Calculated properties

| formula | space group | case | method | remark | result |
|---|---|---|---|---|---|
| wurtzite ZnO | P63mc | Ag on Zn's site next to Al on Zn's site, charge 0, C1 symmetry, local vibrational mode: the 4th highest of 8, mostly of atoms other than the defect's Al | DFT-r2SCAN | its lab check passed, but had no case like this | harmonic wavenumber ν̃ 663 cm-1 |
| [MoO$_2$(C$_6$H$_4$O$_2$)$_2$]²⁻ dissolved in water | - | distorted octahedral, singlet, ligand bound by 4 phenolic O; ligand, in any protonation state: catecholate | ωB97M-V/SMD//B3LYP-D4 with no outer waters | - | Mo charge in Knizia's intrinsic atomic orbital scheme 1.83 e; mean intrinsic atomic orbital charge per catecholate ligand -1.21 e; average net charge per oxo ligand from IAO population analysis -0.70 e |
| diffusion of the Cu vacancy in bulk θ-CuAl2 | - | - | RPBE+D4 | the same calculation in r2SCAN missed its lab check | migration activation energy 0.69 eV |
| splitting of the silicon model compound SiH$_2$(SiH$_3$)-SiH$_3$ at the Si-Si bond by HF in water | - | 2 extra explicit H2O, [etchant] = 1 M, associative pathway | ωB97M-V/SMD//B3LYP-D4 | this method missed its lab check | relative Gibbs energy of the pre-reactive complex (25 °C, separated reactants as zero) 28.3 kJ/mol; G(TS1) − ΣG(isolated reactants) at 25 °C (Si–F bond formation and 2 H transfers) 114.5 kJ/mol; G$_{rel}$ of the intermediate (adduct, 25 °C, separated reactants as reference) 111.0 kJ/mol; Gibbs energy ΔG of the second TS (silicon–silicon bond cleavage and hydrogen transfer) relative to the separate reactants at 25 °C 120.2 kJ/mol; Gibbs free energy of the product complex relative to the separated reactants at 25 °C -55.8 kJ/mol |
| AlAs | #216 | Cu_i at the 90° As-core Shockley partial, Burgers vector 1/6⟨112⟩, line along ⟨110⟩, glide plane (111), core structure: glide set, with the double-period reconstruction, one defect per 16.1 Å of line | dielectric-dependent r2SCAN hybrid on r2SCAN geometries | the same calculation in r2SCAN missed its lab check in Si; includes the potential of a charged line, which depends on the cell | binding energy to the dislocation (positive = attractive) for a mid-gap Fermi level, charge state -1 at the core and +1 in the bulk 0.81 eV |
| AlBr$_2$ at Al-terminated ZrAl$_3$(110) (D0₂₃ phase) | - | - | optB88-vdW//rev-vdW-DF2 | the same calculation in rev-vdW-DF2 missed its lab check | formation energy with Al(s), HBr(g) and H$_2$(g) as reference states -3.71 eV |
| polar orthorhombic (Pca21) Hf0.5Zr0.5O2 with Se on 1.56% of the anion sites | - | stress-free, one quasi-random Hf16Zr16O63Se cell, lowest unconstrained path found for polarization reversal in 32 formula units | HSE06 on r2SCAN+rVV10 geometries | - | theoretical energy band gap (at the transition state) 4.31 eV |
| clean Ru(0001) | - | W atom (bonded to 4 N, and to Ru of the surface) of intact adsorbed W(NtBu)2(NMe2)2, surface coverage 0.63 nm⁻² | PBEsol ΔSCF on r2SCAN+rVV10 geometries | its lab check passed, but had no case like this; partly dissociated, with a bond stretched by over 18%; its calibration, in a metal, may not carry over; at best metastable, as a reacted form is lower; less sure for a transition metal in a compound | BE(W 4f7/2) relative to the Fermi edge with single-line experimental calibration 32.16 eV |